Calculated properties

oxygen vacancy near the a-SiO₂/a-InGaZnO₄ interface (model 2), a-InGaZnO₄ side of interface 2, d = 3.4 Å by r²SCAN (remark: one site in one model; a metastable level in HSE06; the glass itself may hold the carrier; includes a wider rearrangement of the stack; a lower structure may be missing; the same calculation in HSE06 missed its lab check) -> thermodynamic transition level ε(+2/+1) relative to the valence band maximum of amorphous InGaZnO₄ 1.49 eV